First-principles data

| compound | system | method | remark | ΔEB(O 1s, initial state) with respect to the pristine-film O average [eV] | O 1s binding energy shift in the initial-state approximation, relative to the same atom without the defect [eV] |
|---|---|---|---|---|---|
| amorphous InGaZnO4 (cooled at 270 K/ps) | O atom (neighbours Zn at 1.91 Å (which has 4 O), Ga at 1.97 Å (5 O), In at 2.10 Å (5 O); 3.74 Å from the defect) at an O vacancy holding one H (charge -1; as H on metal; the missing O was bonded to 2 In and 2 Ga; nearest metals Ga at 2.1 Å, In at 2.4 Å, Ga at 2.4 Å, In at 2.8 Å and In at 3.2 Å) | r²SCAN | not checked against measurements; a learned potential made the glass; it may ionize in a larger cell; metals trap two of the electrons, and in HSE06 such forms are almost never as stable as charge +1; includes a lasting rearrangement of the glass; without the cell's charged background, about 0.2 eV higher per unit of positive charge; with the core hole its sign may differ | -0.50 | -0.87 |